Calculated properties

[HSE06] ScCu4Zn (space group F-43m) (remark: without LO-TO splitting): highest Γ-point phonon frequency = 318 cm⁻¹
[PET-OMAD-S (machine-learned potential)] Ag2GaInS4 (space group I-4) (remark: without LO-TO splitting): highest Γ-point phonon frequency = 333 cm⁻¹
[HISS] AgZnVO4 (space group I-4) (remark: without LO-TO splitting): highest Γ-point phonon frequency = 926 cm⁻¹
[MACE-MPA-0 (machine-learned potential)] NbAuAl (space group P-6m2) (remark: without LO-TO splitting): highest Γ-point phonon frequency = 288 cm⁻¹